r²SCAN+SOC run on monoclinic Sn2P2S6 (space group No. 14), free holes finished: Seebeck coefficient at 300 K (doping 1e+18 per cm³) = 596 μV/K, Seebeck coefficient at 300 K (doping 1e+19 per cm³) = 398 μV/K, Seebeck coefficient at 300 K (doping 1e+20 per cm³) = 205 μV/K, Seebeck coefficient at 300 K (doping 1e+21 per cm³) = 65 μV/K